First-principles data

At the PBE+D3(BJ) level, BiInTa2Se8 (P2) (at 2 GPa) shows a distance from Bi to its farthest first-shell neighbor of 2.899 angstrom and a relative volume change of -4.776 %.
According to GW (G0W0 from PBE), CaF3Tl (Pm-3m, #221) has a calculated energy band gap of 6.97 eV.